DFT results

rhombohedral FrRuF6 (R-3m), (11-20) slab, 4.1 Å thick film; HISS; net moment 0.38 μB/atom
Zr2SSe3 (Pmn21), sheet, 1 layer; mBEEF; electron affinity 5.31 eV
monoclinic La2Pd4Pt2Ga (C2/m); LDA (remark: doubtful: it includes the strain energy of another functional's geometry); energy of mixing from La2Pt6Ga and La2Pd6Ga in the C2/m structure -10.38 meV/atom
Sc2PdAu (P4/mmm); MACE-MPA-0 (machine-learned potential) (remark: without LO-TO splitting); top optical phonon 192 cm-1
monoclinic RbTl2InBr4 (P2/m), neutral missing In atom, 32 atoms/cell; HSE06; calculated widest gap near the Fermi level 1.682 eV; calculated gap between filled and empty levels 0.000 eV
triclinic AuAs2F12 (P-1), Se on the F site (site 5 of 6), 1-in-24 replacement; rVV10; substitution energy 2.33 eV
cubic Mo7Ni (Im-3m); r2SCAN; density of states within about 0.4 eV of the Fermi level 0.840 states/eV per atom
rhombohedral LaYGeSe (R3m), neutral Ge antisite on the Se site, 28-atom supercell, referenced to the pure elements; HSE06 (remark: doubtful: it includes the strain energy of another functional's geometry); defect formation energy 3.57 eV